Calculated properties

L21 InPd$_2$Mn ((001) in-plane biaxial strain of -0.75%) was studied in HSE06, where its magnetization M equals 1.16 Bohr magnetons per atom.

Within r2SCAN, Mn$_4$BeSe$_2$Te$_3$ [Cm] (remark: not the ground state) is found to have a magnetization M of 2.00 Bohr magnetons per atom.

Within PBEsol, BiCo$_2$Mn [Immm] is found to have a magnetization M of 1.50 Bohr magnetons per atom.

Co$_4$MnSc [F$\bar{4}$3m] was studied in r2SCAN, where its magnetization M equals 1.64 Bohr magnetons per atom.

Within WC, AuPd$_3$Fe$_2$ [P4/mmm] is found to have a magnetization M of 1.16 Bohr magnetons per atom.

CuAgTi [I4mm] (cell parameters taken from ZrAgCu) was studied in AM05, where its magnetization M equals 0.13 Bohr magnetons per atom.

SnAl$_2$Fe$_3$ [P$\bar{3}$m1] was studied in SCAN, where its magnetization M equals 1.00 Bohr magnetons per atom.

Within HSE06, L10 PdMn (remark: not the ground state) is found to have a magnetization M of 2.40 Bohr magnetons per atom.

Al$_6$IrRuFe$_4$ [I4/mmm] was studied in LDA, where its magnetization M equals 0.22 Bohr magnetons per atom.

Al$_2$Co$_3$La [P6/mmm] was studied in PBEsol, where its magnetization M equals 0.12 Bohr magnetons per atom.

Within r2SCAN, GdCuMnGe2 [I-4m2] (-1.2% biaxial strain in the (100) plane) is found to have a magnetization M of 2.17 Bohr magnetons per atom.

Au$_3$V [I4/mmm] was studied in LDA (remark: not the ground state), where its magnetization M equals 0.53 Bohr magnetons per atom.

Fr2Mn2BrCl5 [Amm2] (+2.4% uniaxial strain along [100], other dimensions held) was studied in r2SCAN (remark: not the ground state), where its magnetization M equals 1.00 Bohr magnetons per atom.

Within HSE06, CuNi$_2$MnN [P4/mmm] (remark: not the ground state) is found to have a magnetization M of 1.02 Bohr magnetons per atom.

Within HSE12, XA-type AlFeMn$_2$ is found to have a magnetization M of 2.87 Bohr magnetons per atom.

Fe3Pt3Sb2As [P-6] (on the lattice of Fe3Ni3Sb2As) was studied in r2SCAN-L, where its magnetization M equals 0.78 Bohr magnetons per atom.

Cu$_3$RhPt$_2$ [P4/mmm] was studied in PBEsol, where its magnetization M equals 0.12 Bohr magnetons per atom.

Within PBEsol+SOC, MoHf$_3$CN$_3$ [Pm$\bar{3}$m] is found to have a magnetization M of 0.11 Bohr magnetons per atom.

Within optB86b-vdW, Co$_7$Ir [Fm$\bar{3}$m] is found to have a magnetization M of 1.44 Bohr magnetons per atom.

AgEuSF [P4/nmm] was studied in PBEsol+SOC, where its magnetization M equals 1.72 Bohr magnetons per atom.

TiY$_2$LaO [P4/mmm] (cell parameters taken from LaY$_2$ZrO) was studied in PBEsol+SOC, where its magnetization M equals 0.22 Bohr magnetons per atom.

Ni$_2$Co$_2$Mn [C2/m] was studied in r2SCAN, where its magnetization M equals 1.73 Bohr magnetons per atom.

SnRh$_2$Cr [I4/mmm] (under uniaxial strain of +1% in the [110] direction) was studied in PBEsol, where its magnetization M equals 0.00 Bohr magnetons per atom.

Within HISS, VCl$_2$ [C2/m] ([010]–[001] shear strain: +1.5%) is found to have a magnetization M of 0.00 Bohr magnetons per atom.